Simulation summary

Calculations on tetragonal Cs2AgInBr5Cl (space group I4mm) with DFT (PBEsol) (remark: doubtful: the cell and its end members may not have kept one structure) yield an E_mix (ref. Cs2AgInBr6 and Cs2AgInCl6, both Fm-3m) of 2.697 meV/atom.